Simulation summary

Compound; Symmetry; Functional; m_h* (harmonic average over directions) [m_0]
In6Ga2TeSe7; #8; TM; 0.252
Sn2SiN4; #74; DFT-LDA; 0.980